HISS predicts that interstitial Ru in 4H-carborundum in P63mc (total magnetic moment 0 μB for q = 0 and 1 μB for q = -1) (remark: one charge is never the lowest (negative U)) has a mass-weighted displacement ΔQ between the charge states (0/-1) of 3.40 amu^½ Å and a largest displacement of an atom between the charge states (0/-1) of 0.39 Å.

HSE06 predicts that indium on the silicon site near the interface of a-SiO2 on a-InGaZnO4 (5.8 Å deep in the a-SiO2 layer measured from interface 2, bonded to 4 O) (remark: one site in one model; a metastable level; this method missed its lab check) has a transition level above valence band of amorphous InGaZnO4 (0/-1) of 0.94 eV, a transition level below conduction band of amorphous InGaZnO4 (0/-1) of 1.68 eV, a transition level above valence band of amorphous SiO2 (0/-1) of 1.72 eV and a transition level below conduction band of amorphous SiO2 (0/-1) of 5.75 eV.

rev-vdW-DF2 predicts that CHCHCHCHCHCH* → CHCHCHCHCHC* + H* on Pt(111) (remark: this method missed its lab check) has an activation barrier from the adsorbed reactant of 0.71 eV.

RPBE at r2SCAN's lattice predicts that S substituting for N in gallium mononitride (charge +1, C3v symmetry, local vibrational mode: the 2nd highest of 2, 2-fold degenerate, in a phonon gap) (remark: its lab check passed, but had no case like this) has a harmonic wavenumber of 400 cm-1.

HISS predicts that Cl_i near the a-HfO2/a-In3GaZn2O8 interface (0.3 Å deep in a-In3GaZn2O8 from interface 2, 1 O + 1 Zn bonded in charge state +1, 2 Hf + 1 Zn bonded in charge state -1) (remark: one site in one model; includes a wider rearrangement of the stack; the defect moves or rebonds away from this site; not converged with the cell's size; the same calculation in HSE06 missed its lab check) has a transition level above valence band of amorphous In3GaZn2O8 (+1/-1) of 2.01 eV.

r2SCAN+rVV10 gives wz-ZnO with a cation-site Cd concentration of 8.33% (Zn44Cd4O48 SQS (one configuration), (0001) film strained biaxially by +1%, homogeneous +P to -P or reverse switching through the layered hexagonal structure) (remark: not checked against measurements) a switching barrier of 192.8 meV per formula unit, an energy of the reversed state relative to the start, with the dopants left in place of 0.0 meV per formula unit and a spontaneous polarization (half the charge switched along c) of 78.8 μC/cm².

CCSD(T)//PBE0-D3(BJ) predicts that the gas-phase reaction CoCp(cod) → Co(cod) + Cp (cod: 1,5-cyclooctadiene) (remark: not checked against measurements; the program warned about an electronic state) has a bond dissociation enthalpy at 298 K of 434.6 kJ/mol.

transition-state theory with Eckart tunneling on ωB97M-V//ωB97X-D3(BJ) gives the gas-phase ligand exchange Ir(CH2CHCHCH2)Cp + Al(CH3)3 → Ir(CH2CHCHCH2)(CH3) + Al(CH3)2Cp (remark: not checked against measurements; in ωB97M-V at 300 °C it's limited by the products' separation, so only an upper bound) a log10 of the reaction probability per collision (100 °C, high-pressure limit) of -24.6, a log10 of the reaction probability per collision (200 °C, high-pressure limit) of -19.1, a log10 of the reaction probability per collision (300 °C, high-pressure limit) of -15.6 and a log10 of the reaction probability per collision (400 °C, high-pressure limit) of -13.6.

one-shot HSE06 on r2SCAN+rVV10 orbitals and geometries gives an unsupported (010) nanosheet comprising 6 cationic layers of orthorhombic Pca21-Hf0.5Zr0.5O2 (polar axis c, Hf and Zr in alternate planes, 2×1 cell, bare, doped with 2 La for Hf and 1 O vacancy per 53 Å² cell, dopants in the outermost cation layer) (remark: not checked against measurements; includes a lasting rearrangement of the host; the k-mesh can miss a band edge) an ionisation energy (face near the dopants) of 6.63 eV, an ionisation energy (far face) of 8.84 eV, an electron affinity (face near the dopants) of 1.39 eV, an electron affinity (far face) of 3.60 eV and a calculated band gap (counting any surface states) of 5.24 eV.

a collision-limit estimate on ωB97M-V//PBE0-D3(BJ) predicts that the gas-phase reaction Sc(OAc)3 → Sc(OAc)2 + OAc (remark: not checked against measurements) has a log10 of an upper bound on the high-pressure rate constant in s⁻¹ (200 °C) of -42.0, a log10 of an upper bound on the high-pressure rate constant in s⁻¹ (300 °C) of -31.2 and a log10 of an upper bound on the high-pressure rate constant in s⁻¹ (400 °C) of -23.6.

PBEsol on HSE06 geometries predicts that S substituting for O in m-zirconium oxide (charge -1, spin 1/2, on the O site with 3 Zr at a mean 2.09 Å, about C1 symmetry, nucleus: Zr with 6 O at 2.15 to 2.29 Å and 1 S at 2.42 Å, with the most spin) (remark: hardly checked against measurements for such a metal; much of the isotropic part may be the PAW potential's error; the isotropic part is numerically unsure by about 3 MHz; the orbital term is left out, and may be large; the isotropic part lacks core polarization) has an isotropic ⁹¹Zr hyperfine coupling a of 34.9 MHz.

rev-vdW-DF2 gives the band of the Si-O stretch of O bonded to Hf and Si (mixed with the Hf-O stretch of O bonded to Hf and Si; one mode per cell) at the reacting site after the step O-HfCl3* + H → O-HfCl2* + HCl (earlier: HfCl4 binds at O-H and loses Cl as HCl) on hydroxylated α-cristobalite SiO2(101) (single silanols, 4.9 OH/nm²) (lateral cell size 1.6 nm²) (remark: such values missed their lab check in r2SCAN+rVV10; the product may have lower forms) a harmonic wavenumber of 1001 cm-1.

ωB97M-V//ωB97X-D3(BJ) gives gaseous AsMe(OSiMe3) (name: methyl(trimethylsiloxo)arsenic) (remark: not checked against measurements) an adiabatic electron affinity of 0.91 eV.

harmonic transition-state theory on rev-vdW-DF2 predicts that the reaction Ru(EtCp)(dmpd)* → Ru(EtCp)* + dmpd* on Ru(0001) precovered with 7.5 CO per nm² (1.59 nm² cell, dmpd: 2,4-dimethylpentadienyl) (remark: this method missed its lab check on clean surfaces' barriers; the barrier may be too high, as the path starts above the reactants' lowest state; any barrier to entering the layer is left out; DFT didn't follow the whole path; may be too fast, as any rise to the separated fragments isn't counted) has a log10 of the reaction probability per collision from the gas (300 °C, if the layer doesn't block it) of -4.1.

r2SCAN gives an O atom (neighbours In at 2.16 Å (which has 3 O), In at 2.20 Å (5 O), In at 2.21 Å (6 O), In at 2.44 Å (5 O); 2.79 Å from the defect) at an O vacancy with one H 3.3 Å away (charge 0; as H on metal; the missing O was bonded to 1 In and 2 Zn; the metals nearest to the vacant site are In at 2.0 Å, In at 2.0 Å, In at 2.6 Å, In at 2.7 Å and In at 3.8 Å) in amorphous In-Zn mixed oxide with a molar In-to-Zn ratio of 2:1 (remark: a learned potential made the glass; it may ionize in a larger cell; this form is never the stable one in HSE06) a net s spin on the atom (in its PAW sphere) of 0.005 electrons and a net p spin on the atom (in its PAW sphere) of 0.050 electrons.

HSE06 gives interstitial Na in ordered In0.25Al0.75P in P-43m (chemically ordered alloy, elemental reservoirs (Δμi = 0 for all species)) (remark: a lower state may be missing; not checked against measurements) a formation energy with Fermi level in mid gap of 0.93 eV, a most stable charge with Fermi level in mid gap of 1 e and a formation energy with Fermi level at valence band top (charge +1) of -0.27 eV.

PBEsol on rescaled r2SCAN geometries predicts that one additional C atom incorporated in an amorphous W64B20N16 matrix (averaged over structural models, ZPE neglected) (remark: not checked against measurements; a cell of the glass isn't fully settled; the settled glass's own saddles weren't calculated, which makes the barrier unsure; an unconverged hop may be higher; a site's energy may be too low, if the glass itself settled; a most stable site has a host atom moved to another place, and a lower one may have been missed; for H in metallic glasses such barriers are mostly above the measured ones; a learned potential made the glass) has an activation energy of diffusion of 2.81 eV.

HSE06 on r2SCAN+rVV10 geometries predicts that indium-doped ZrO2, monoclinic P21/c polymorph, 6.25% cation-site substitution, 1.56% of O sites vacant as compensation (epitaxially strained to the (001) plane of the polar phase at +2% biaxial strain, in its own lowest-energy orientation, single Zr30In2O63 SQS) (remark: not checked against measurements) has a highest filled level relative to the polar Pca21 film's (aligned at the anions) of 0.07 eV and a lowest empty level relative to the polar Pca21 film's (aligned at the anions) of 0.04 eV.

CCSD(T)//ωB97X-D3(BJ) predicts that gaseous In(SiMe3)Cl2 (name: dichloro(trimethylsilyl)indium) (remark: not checked against measurements) has a vertical ionization energy of 9.57 eV, an adiabatic ionization energy of 8.78 eV, a vertical electron affinity of 0.51 eV, an adiabatic electron affinity of 1.54 eV and an anion vertical detachment energy of 2.49 eV.

rev-vdW-DF2 predicts that the band of the C-H stretch of CH3 bonded to O (the 3rd highest in wavenumber of 3 such; one mode per cell) at the reacting site before the step OMe* + H* → MeOH (earlier: MeOH dissociates at a bond to H) on uncovered (111) face of iridium (lateral cell size 1.0 nm²) has a mean length of the stretching bonds of 1.119 Å.

HSE06 predicts that the O–C complex (O_{N}–C_{N}) in aluminium nitride (charge +1, spin 1/2, about C1 symmetry, nucleus: N with 4 Al at 1.86 to 1.94 Å, 3.08 Å from the atom with the most spin) has an isotropic ¹⁴N hyperfine coupling a of 6.35 MHz, an axial ¹⁴N hyperfine coupling b (A∥ = a + 2b) of 2.92 MHz, a quadrupole coupling eQVzz/h of ¹⁴N of 0.39 MHz, a field-gradient asymmetry η of 0.68, a net spin on the atom (in its Voronoi cell) of 0.052 electrons and a net s spin on the atom (in its PAW sphere) of 0.003 electrons.

PBE0-D3(BJ) on r2SCAN+rVV10 geometries gives the reaction Si-O + CH3OH → Si-OCH3 + H-O of one molecule with one Si-O bond in vitreous Si2N2O (attack at the Si of one SiO3N1 unit, 1.61 Å bond taken as typical, leaving O shared by 2 Si with a bridging angle of 114°) (remark: barely checked against measurements; a learned potential made the glass; probably about 0.2 eV too low, to judge by coupled cluster on molecules; the attacked bond doesn't fully break) a transition-state energy (relative to the free gas and the empty glass) of 3.36 eV and an activation barrier (from the molecule's lowest state beside the bond) of 2.07 eV.

optB88-vdW//rev-vdW-DF2 gives the reaction HF* → F* + H* on Ru/Si-terminated CsCl-type RuSi(110) precovered with 10.3 F per nm² (simulation cell of 0.97 nm² in the surface plane) (remark: the same calculation in rev-vdW-DF2 missed its lab check on clean surfaces' barriers; the surface itself rearranges; the layer rearranges into a lower form than its reference; the layer has a lower arrangement that the search missed; the barrier may be too high, as the path starts above the reactants' lowest state; counts from the reactant's rearranged layer; the top may be too high, as its layer is in a higher form than the reactant's; the search may have missed a lower arrangement of the layer; may include a further rebuilding of the surface; the layer is metastable; a lower path, on which other bonds change too, may exist) an activation barrier from the adsorbed reactant of 1.63 eV.

r2SCAN+rVV10 predicts that the W/o-Hf0.5Zr0.5O2/W stack in short circuit ((001)-oriented Pca2_1 film, (110)-oriented metal) (8-cation-layer film, cation-ordered, strained bcc W electrodes matching the film, abrupt single domain, cubic fluorite taken as zero polarization, Ti in place of W in the top electrode's first plane, the top interface at the tail of P) (remark: not checked against measurements) has an out-of-plane zero-field polarization of the structure in the film's middle (counted from cubic fluorite) of 62.3 μC/cm², an electric displacement field in the film's middle of 64.7 μC/cm², an out-of-plane strain in the film's middle (relative to the bulk at the same in-plane lattice) of -0.4 % and a mean out-of-plane polar cation-anion offset in the bulk of 0.29 Å.

r2SCAN gives a Zn atom (bonded to 4 O; 4.00 Å from the defect) at interstitial H (charge -1; as H on metal; nearest metals Ga at 1.6 Å, Zn at 2.1 Å, Ga at 2.9 Å, Zn at 3.0 Å and Zn at 3.3 Å) in amorphous Ga-Zn mixed oxide with a molar Ga-to-Zn ratio of 1:1 (remark: not checked against measurements; a learned potential made the glass; usually not the lowest form at this charge; without the cell's charged background, about 0.2 eV higher per unit of positive charge; with the core hole its sign may differ) an initial-state Zn 1s binding-energy shift (relative to its element's mean in the defect-free film) of 0.15 eV and an initial-state Zn 1s binding-energy shift (relative to the same atom without the defect) of 0.04 eV.

B3LYP-D4/C-PCM gives the third intermediate in the aqueous cleavage of the Si-O bond of Si(NH2)(OH)2-OSiH3 (a cluster model of silicon oxynitride) by H3PO4 with H3O⁺ (3 further explicit waters, etchant at 1 mol/L, its parts already together, associative path; at this point: adduct) a Si-O distance (bond to the leaving group) of 1.692 Å.

r2SCAN-D4//ωB97X-D3(BJ) predicts that the gas-phase dissociation P(NEt2)2(OH) → P(NEt2)2 + OH (remark: not checked against measurements) has a bond dissociation energy at 0 K of 3.93 eV.

HSE06 gives Sn on Ga's site with added F near the interface of amorphous HfO2 on amorphous InGaZnO4 (1.1 Å into the amorphous InGaZnO4 from interface 1) (remark: one site in one model; a lower state of another sort isn't counted; includes a wider rearrangement of the stack; not checked against measurements) a binding energy (positive if bound) relative to interstitial F 5.0 Å into the amorphous InGaZnO4 (Fermi level at the CBM of amorphous InGaZnO4) of 0.31 eV.

HSE06 gives Mg on Ba's site in rhombohedral BaTiO3 in R3m (remark: this charge state isn't settled) a distance from the Mg atom to its nearest neighbour, O (charge +4) of 2.09 Å and a displacement of the Mg atom from the lattice site (charge +4) of 0.83 Å.

r2SCAN on HSE06 geometries predicts that the Cu–Sn complex (Cu_{i}–Sn_{Hf}) in monoclinic hafnium dioxide (charge 0, spin 1/2, about C1 symmetry, nucleus: O with 1 Sn at 2.15 Å and 3 Hf at 2.15 to 2.23 Å, 2.15 Å from the atom with the most spin) (remark: this charge is never the stable one; in a test radical the isotropic part was over 25% off the all-electron value) has an isotropic ¹⁷O hyperfine coupling a of -43.2 MHz and an axial ¹⁷O hyperfine coupling b (A∥ = a + 2b) of -7.55 MHz.

r2SCAN+rVV10 predicts that the reaction SiH2CH3* → SiH2* + CH3* (decomposition of an adsorbed fragment; the group's CH3 moves to a surface Ge atom that is two bonds from its site, and its Si atom bonds to a surface Ge atom that is two bonds from its site) at the two atoms of one dimer (Ge-SiH2CH3 and Ge-H) on otherwise adsorbate-free Ge(001)-(2×1) (2.56 nm² slab cell) (remark: not checked against measurements; the reference surface relaxed to a lower form) has a reaction energy (to the product, at the best site found) of -0.03 eV.

RPBE//rev-vdW-DF2 gives the dissociation of adsorbed MoOF4 into adsorbed MoF4 and O on Al-precovered Mo(110) (14.3 Al atoms per nm²) (simulation cell of 1.12 nm² in the surface plane) (remark: the barrier may be far too high, as the path may not begin at the reactant's lowest pose; the barrier may be far too high, as the top wasn't joined to the reactant; no saddle, as the path falls straight to the products) an energy of the proposed path's top relative to the gas-phase reactant of -1.28 eV.